Calculations on a Ba2HgTe3(100) slab (Pnma) with r²SCAN yield a surface energy of 0.4 J/m2.

With r2SCAN+rVV10, we obtain for a TlCu3In6GeTe13(11-20) slab (R3) (remark: may be polar) a surface energy of 0.4 J/m2.

Calculations on a Ti3Mo4C7(10-11) slab (R-3m) with r²SCAN yield a surface energy of 3.0 J/m2.

With r²SCAN, we obtain for a Sc2SnTe4(101) slab (Pnma) (remark: may be polar) a surface energy of 0.4 J/m2.

Calculations on a BaAg4Cd(10-11) slab (P6/mmm) with GGA-PBEsol yield a surface energy of 0.7 J/m2.

Calculations on the (101) surface of Na8Li(CN2)3(N3)3 (P4/mmm) with r²SCAN (remark: may be polar) yield a surface energy of 0.6 J/m2.

With r2SCAN+rVV10, we obtain for the (001) surface of (SF3)(BF4) (I-4) (remark: perhaps lowered by a distortion) a surface energy of 0.1 J/m2.

With r²SCAN, we obtain for an ordered Hg0.25Cd0.75(111) slab (Pm-3m) a surface energy of 0.4 J/m2.

Calculations on a Cu5Al9TiS20(10-1) slab (C2/m) with r²SCAN yield a surface energy of 0.6 J/m2.

Calculations on a Cu6SnO3(11-20) slab (R-3) with r²SCAN yield a surface energy of 1.1 J/m2.

Calculations on the (20-1) surface of SnGeTe2 (Cm) with r²SCAN yield a surface energy of 0.2 J/m2.

Calculations on the (111) surface of Sr2TiMoO6 (Fm-3m) with r²SCAN yield a surface energy of 1.6 J/m2.